Computed values

optB88-vdW//rev-vdW-DF2 run on Al(N(CH3)2)I on the Al/Sc-terminated Al3Sc(111) surface (remark: the same calculation in rev-vdW-DF2 missed its lab check) finished: formation energy (against Al(s), CH4(g), NH3(g), HI(g) and H2(g)) = -1.16 eV
LAK on r2SCAN geometries run on Te-substituted 3C-SiC (F-43m, 1.56% of the C sublattice, dopant concentration 7.6×10²⁰ cm⁻³), periodic dopants in charge state q = 0, undoped lattice parameters from r2SCAN, w/o SOC (remark: the same calculation in HSE06 missed its lab check; the mass is rough, as the band is strongly mixed) finished: optical effective mass of the electrons = 0.377 m_e, unscreened plasma energy = 2.35 eV
HSE06 hybrid DFT run on sinoite (Si2N2O), silicon-site chromium, energetically preferred configuration in each charge state (remark: the supercell may bias an open shell's anisotropy; not checked against measurements) finished: transition level above the valence band top at a hydrostatic volume change of -1.5% (0/-1) = 3.365 eV, transition level above the valence band top at a hydrostatic volume change of +1.5% (0/-1) = 3.222 eV, transition level above the valence band top at -2% biaxial strain in the (001) plane (0/-1) = 3.466 eV, transition level above the valence band top at +2% biaxial strain in the (001) plane (0/-1) = 3.130 eV, transition level above the valence band top at -1% strain under uniaxial stress along [100] (0/-1) = 3.331 eV, transition level above the valence band top at +1% strain under uniaxial stress along [100] (0/-1) = 3.242 eV
harmonic transition-state theory on rev-vdW-DF2 run on reaction Co(acac)* → Co* + acac* on Co(0001), acac: acetylacetonate (remark: this method missed its lab check on barriers; the saddle has no imaginary mode on a rigid slab) finished: log10 of the forward rate constant in s⁻¹ (200 °C) = 6.2, log10 of the forward rate constant in s⁻¹ (300 °C) = 7.2, log10 of the forward rate constant in s⁻¹ (400 °C) = 7.9, log10 of the backward rate constant in s⁻¹ (300 °C, per site at unit coverages) = 8.8
DFT (PBEsol) run on wurtzite GaN with Lu on 16.7% of the cation sites, (0001) film at -3% biaxial strain, one quasi-random Ga40Lu8N48 cell (remark: not checked against measurements) finished: static permittivity perpendicular to c (at fixed strain) = 10.10, static permittivity along c (at fixed strain) = 11.53
harmonic transition-state theory on RPBE//rev-vdW-DF2 run on Al(CH3CH(CH2)CH3)2F* → Al(CH3CH(CH2)CH3)2* + F* on the Al/Ni-terminated NiAl(110) surface (remark: no saddle was found on the path) finished: log10 of the forward rate constant in s⁻¹ (200 °C) = 9.3, log10 of the forward rate constant in s⁻¹ (300 °C) = 10.3, log10 of the forward rate constant in s⁻¹ (400 °C) = 11.0, log10 of the reaction probability per collision from the gas (300 °C) = -7.2
harmonic transition-state theory on rev-vdW-DF2 run on CH3CH(C)NCHCNC(CH2)CH2* + O* → CH3CH(C)NCHCNC(CH)CH2* + OH* step on the (111) surface of Ni (remark: this method missed its lab check on barriers) finished: log10 of the forward rate constant in s⁻¹ (200 °C, per site at unit coverages) = -3.0, log10 of the forward rate constant in s⁻¹ (300 °C, per site at unit coverages) = -0.1, log10 of the forward rate constant in s⁻¹ (400 °C, per site at unit coverages) = 1.9, log10 of the backward rate constant in s⁻¹ (300 °C, per site at unit coverages) = 4.9
optB88-vdW//rev-vdW-DF2 run on splitting of CHC(CH)NCH* into CHCCH* and HCN* on the CoSi2(111) surface with silicon as the outermost layer (remark: the same calculation in rev-vdW-DF2 missed its lab check) finished: activation barrier from the adsorbed reactant = 0.95 eV
HSE06 on r2SCAN geometries run on amorphous In-Zn oxide (In:Zn = 1:1), O atom (neighbours Zn at 1.98 Å (which has 4 O), In at 2.14 Å (5 O), In at 2.15 Å (5 O), In at 2.22 Å (5 O); 2.43 Å from the defect) at an O vacancy holding one H (charge +1; as H on metal; the missing O was bonded to 4 In; nearest metals In at 2.1 Å, In at 2.1 Å, In at 2.4 Å, In at 2.5 Å and In at 3.6 Å) (remark: such values missed their lab check; a learned potential made the glass) finished: quadrupole coupling C_Q of ¹⁷O = 1.73 MHz, field-gradient asymmetry η = 0.71
PBEsol with a finer k-mesh on r2SCAN+rVV10 geometries run on P4mm BaTiO3(001) slab between two RuO2-terminated SrRuO3(001) electrodes held at the same potential, t_FE = 17 cation layers, BaO-terminated, film strain ε_xx = ε_yy = -3%, cubic perovskite SrRuO3 strained to the FE lattice, sharp interfaces, single domain (remark: the same calculation in r2SCAN+rVV10 missed its lab check; sensitive to the k-mesh; sensitive to spin; carriers spilled into the film in r2SCAN+rVV10, so barriers and fields reflect a pinned band edge, not the interface; includes any change in the interface's bonding) finished: change in the electron barrier on polarization switching (pointing away from the electrode minus toward it) = 1.16 eV
r2SCAN meta-GGA run on Cl replacing Si at the coincidence-lattice interface between Ru(0001) and Si-terminated CoSi2(111), A = 0.86 nm² per solute, coincidence lattice of 7:13 surface meshes, azimuthal rotation 5.2°, Ru strained by 2% and 2% (remark: not checked against measurements; an idealized interface, with no sites tried inside the Ru; the conductor would break within itself first) finished: free-surface segregation energy from a substitutional site in bulk CoSi2 (negative if bound) (solute on the CoSi2 fracture surface) = -3.62 eV
r2SCAN meta-GGA run on θ-Al2O3, interstitial germanium diffusion, path: the lowest for long-range travel along one line, charge 0 (remark: not checked against measurements) finished: migration barrier = 0.40 eV, migration volume (positive if pressure raises the barrier) = -1.4 Å³, slope of the migration barrier with tensile biaxial strain in the (001) plane = -27 meV/%, slope of the migration barrier with tensile strain under uniaxial stress along [100] = -42 meV/%